{"compound": "Au1 Br2 Cs3", "space_group": "I4/mmm", "method": "MACE-MPA-0 (machine-learned potential)", "bulk elastic modulus [GPa]": 8}
{"compound": "Hf6SeS5", "space_group": "P-62m", "method": "DFT-PBEsol", "bulk elastic modulus [GPa]": 158}
{"compound": "YInSTe", "space_group": "R3m", "method": "PET-MAD-S 1.6 (machine-learned potential)", "bulk elastic modulus [GPa]": 36}
{"compound": "Ba1 Cr1 O6 Sr1 Ta1", "space_group": "F-43m", "method": "SevenNet-l3i5 (machine-learned potential)", "remark": "not the ground state", "bulk elastic modulus [GPa]": 157}
{"compound": "TiRh3In2", "space_group": "P4/mmm", "method": "DFT-PBEsol", "bulk elastic modulus [GPa]": 181}
{"compound": "Ga5 Mg2 Zn1", "space_group": "Cmmm", "method": "DFT-PBEsol", "bulk elastic modulus [GPa]": 58}
{"compound": "Ge1 Si2 Sn1", "space_group": "P-4m2", "method": "DFT-PBEsol", "bulk elastic modulus [GPa]": 69}
{"compound": "Sb1 Sc2 Te1", "space_group": "R-3m", "method": "DFT-PBEsol", "bulk elastic modulus [GPa]": 70}
{"compound": "Au1 C1 Ta1 Ti1", "space_group": "R3m", "method": "DFT-PBEsol", "bulk elastic modulus [GPa]": 200}
{"compound": "I1 La2 Zn2", "space_group": "P-6m2", "method": "DFT-PBEsol", "bulk elastic modulus [GPa]": 52}
{"compound": "Al1 Pd2 Sn3", "space_group": "Pn-3m", "method": "DFT-PBEsol", "bulk elastic modulus [GPa]": 98}
{"compound": "Cu1 Pd1 Sc1 Sn1", "space_group": "F-43m", "method": "DFT-HSE06", "bulk elastic modulus [GPa]": 120}
{"compound": "Hg3 Te7 Zn4", "space_group": "I-4m2", "method": "Stillinger-Weber (force field)", "bulk elastic modulus [GPa]": 48}
{"compound": "Al1 P1 Si1", "space_group": "R3m", "method": "DFT-PBEsol", "bulk elastic modulus [GPa]": 87}
{"compound": "Mo2 Nb1", "space_group": "Fmmm", "method": "DFT-PBEsol", "bulk elastic modulus [GPa]": 248}
{"compound": "Ge2 Mo3 Nb3 Si1", "space_group": "P-62m", "method": "DFT-PBEsol", "bulk elastic modulus [GPa]": 225}